{"compound": "orthorhombic tantalum vanadium platinum antimonide Ta5VPtSb", "space_group": "Pmm2", "method": "SevenNet-l3i5 (machine-learned potential)", "mean atomic volume [Å3/atom]": 17.6}